| compound | space group | system | theory | remark | me* [mₑ] |
|---|---|---|---|---|---|
| ordered AgCd1.5Hg0.5AlS4 | Pm, monoclinic | - | HSE06 | - | 0.21 |
| Ge6SnSe8 | R-3, rhombohedral | 2D sheet, 2-layer stack | rVV10 | - | 0.66 |
| CaMgTaN3 | P21/m, monoclinic | - | PBEsol | - | 0.52 |
| Mg2ZnSnSe4 | I-42m, tetragonal | - | HSE06 | - | 0.56 |
| CsRbInBiI6 | F-43m | - | mBJ | - | 0.14 |
| Cd2HgSSe2 | I-4m2 | - | TASK | - | 0.12 |
| K2PdTe2 | Cmc21, orthorhombic | - | SCAN+rVV10 | - | 0.49 |
| NaHgF3 | R3c | - | PBEsol | - | 0.47 |
| K3H2F | Immm, orthorhombic | - | LDA | - | 0.64 |
| ordered Mg0.4Cd0.6Se0.4Te0.6 | I-4m2, tetragonal | - | r2SCAN+D4 | - | 0.16 |
| CaTlBr3 | P21/m, monoclinic | - | HISS+SOC | - | 0.68 |
| AsPSe3 | C2/m | - | rev-vdW-DF2 | doubtful | 0.13 |